Simulation summary

crystal	system	theory	entropy change from the isolated reactants at 298 K and 1 bar [J/(mol K)]	Hirshfeld fragment charge (first reactant) [e]
reactant complex of the gas-phase protolysis Rh(C2H4)2Cp + HBr → Rh(C2H4)2Br + CpH	singlet state	ωB97X-D3(BJ)	-147.5	0.06